[r²SCAN on HSE06 geometries] alpha-quartz SiO2 (No. 154), carbon interstitial (C_i), charge -1, spin 1/2, about C1 symmetry, nucleus: Si with 3 O at 1.62 to 1.63 Å and 1 C at 1.81 Å, 1.81 Å from the atom with the most spin, mean of 2 alike (remark: the isotropic part lacks core polarization): ²⁹Si Fermi contact term = 44.9 MHz, anisotropic part b of the silicon-29 hyperfine interaction (where A∥ = a + 2b) = -3.12 MHz
[r²SCAN+rVV10//rev-vdW-DF2] elementary step NH* → H* + N* on the Si-terminated (011) facet of IrSi (indexed in the cell with b < a < c) (remark: not checked against measurements): energy of reaction with all species adsorbed separately = 0.78 eV
[hybrid DFT (HSE06)] Br on Se's site in free-standing monolayer 2H-MoSe2 (remark: such values missed their lab check): transition level ε(+/0) measured from the VBM = 1.18 eV, transition level ε(+/0) measured down from the CBM = 0.80 eV, ε(+1/0) − E_vac = -4.54 eV
[LC-ωPBE-D3(BJ)/SMD//B3LYP-D4] aqueous-phase scission of the silicon–germanium bond in SiH2(GeH3)-GeH3 (a molecular model for SiGe) by NH3, 3 further explicit waters, etchant at 1 mol/L, direct path with no adduct (remark: this method missed its lab check; no saddle was found, so a constrained structure stands in for it): Gibbs free energy of the first transition state (Si-N bond formation and Si-Ge bond cleavage) relative to the separated reactants at 25 °C = 134.7 kJ mol⁻¹
[r²SCAN-D4//ωB97X-D3(BJ)] the gas-phase dissociation HfF(OH)2 → HfF(OH) + OH (remark: not checked against measurements): ΔE_diss(0 K) = 5.66 eV
[ωB97M-V//ωB97X-D3(BJ)] gaseous ZrOBr, name: bromooxozirconium (remark: not checked against measurements): vertical ionisation energy (VIE) = 7.19 eV, IE_ad = 7.10 eV, vertical electron affinity (VEA) = 1.51 eV
[r²SCAN+SOC] Nb (No. 229) (remark: not checked against measurements): total Fermi surface area, summed over both spins = 77.1 Å⁻², ⟨vF⟩ = 6.92 ×10⁵ m/s, DOS at EF = 1.40 states/(eV atom)
[DFT-PBEsol] W located at the Σ5 (001) twist grain boundary of fcc Rh, one solute atom per 0.72 nm² (remark: only its sign in r2SCAN was checked against measurements): Rice-Wang strengthening energy per solute atom (positive = strengthening, negative = embrittling), solute in its most stable site on either fracture surface = -0.21 eV
[DFT (r2SCAN)] ZnInGaO4 (R3m), W on Ga's site: W–O nearest-neighbour bond length for charge +3 = 1.83 Å, magnitude of the W displacement from its lattice site for defect charge +3 = 0.00 Å, W–O nearest-neighbour bond length for charge +2 = 1.83 Å, magnitude of the W displacement from its lattice site for defect charge +2 = 0.08 Å
[DFT-PBEsol] CaMgPd (No. 62), r2SCAN structure, axes b < a < c: ballistic-limit conductance per cross-sectional area, current crossing the (111) plane = 0.484 ×10¹⁵ S/m²
[HSE06 ΔSCF on r²SCAN+rVV10 geometries] clean α-Al2O3(0001), surface Al atom (bonded to H and 3 O; 0.5 Å above the adsorbate-free surface's top heavy atom) beside reacted SiH3(NiPr2) (split into C6H16NSi (on Al and O) and H (on Al)), coverage 0.73 per nm² (remark: its lab check passed, but had no case like this; other products may be lower): ΔBE(Al 2p3/2) vs. the substrate peak = -1.21 eV
[scalar-relativistic Hartree-Fock] chlorine–strontium neutral-atom pair in isolation, lowest electronic state found, classical scattering by the repulsive part of the potential, by centre-of-mass energy (remark: not checked against measurements): σm at 100 eV = 4.39 Å², σm at 300 eV = 2.51 Å², σm at 1000 eV = 1.18 Å², σm at 3000 eV = 0.563 Å²